Calculations on Mg24Zn7SnTe32 (P-43m) with HSEsol yield an energy of formation of -0.9 eV per atom. With r²SCAN, we obtain for Y2Co2Zn (Immm) an energy of formation of -0.2 eV per atom. Calculations on ScZn2Ge (P4/mmm) with r²SCAN yield an energy of formation of -0.4 eV per atom. Calculations on ZrPtZn5 (P4/mmm) with r²SCAN yield an energy of formation of -0.4 eV per atom. Calculations on Ta8Ru (I4/mmm) with r²SCAN yield an energy of formation of -0.1 eV per atom. With r²SCAN, we obtain for Zn2GeO4 (P4122) an energy of formation of -1.8 eV per atom. Calculations on La2MgRh4Ge3 (P-4m2) with r²SCAN yield an energy of formation of -0.9 eV per atom. With rev-vdW-DF2, we obtain for SbAsTeSe2 (R3m) an energy of formation of -0.2 eV per atom. With r²SCAN, we obtain for ZrNbW (Imma) an energy of formation of 0.0 eV per atom. With r²SCAN0, we obtain for Sr24Hf5WO36 (P-3) an energy of formation of -3.1 eV per atom. Calculations on Sr16Al24O48Se3S (F-43m) with r²SCAN yield an energy of formation of -3.2 eV per atom. Calculations on Li3BaGe2 (C2/m) with r²SCAN yield an energy of formation of -0.5 eV per atom.